We ran r2SCAN+rVV10 on the added Al atom (originally bonded to 5 F) carrying 2 NMe2 (the surface has 2 F fewer) on α-AlF3(01-12) with one extra AlF3 formula unit (surface unit cell of 1.92 nm²) and found that its Bader charge of the Al atom is 2.58 e, its net Bader charge of all ligands is -1.52 e, its Al atom outward displacement is 0.08 Å, its shortest bond length between the Al atom and the surface is 1.90 Å and its number of remaining Al–surface bonds is 2.
We ran r2SCAN+rVV10 on a top Al atom (originally bonded to 3 O) carrying 2 hfac (the surface has 2 H on its O atoms) on amorphous Al2O3 with an unpassivated surface (surface unit cell of 1.11 nm²) (remark: a state may be metastable; crowded by its periodic images; one patch of a glass that a learned potential made) and found that its Bader charge of the Al atom is 2.62 e, its net Bader charge of all ligands is -1.82 e, its Al atom outward displacement is 0.94 Å, its shortest bond length between the Al atom and the surface is 1.86 Å and its number of remaining Al–surface bonds is 3.
When a top Al atom (originally bonded to 4 F and 2 O) carrying 1 C2H5 (the surface has 1 F fewer) on glassy AlOF (reconstructed surface, 1.39 nm² cell) is calculated with r2SCAN+rVV10 (remark: one site of one small amorphous model), the Bader charge of the Al atom is 2.55 e, the net Bader charge of all ligands is -0.74 e, the Al atom outward displacement is 0.07 Å, the shortest bond length between the Al atom and the surface is 1.84 Å and the number of remaining Al–surface bonds is 5.